{"compound": "monoclinic hafnium(IV) oxide", "system": "V_O center, charge +1, spin 1/2, on the O site with 3 Hf at a mean 2.08 Å, about C1 symmetry, nucleus: Hf with 6 O at 2.03 to 2.22 Å, with the most spin", "method": "HSE", "spin density integrated over the atom's Voronoi cell [electrons]": 0.257, "net s-electron spin within the atom's projector augmented-wave sphere [electrons]": 0.004, "site-projected net spin of p character (PAW sphere) [electrons]": 0.008, "d-orbital spin population in the atom's PAW sphere [electrons]": 0.095}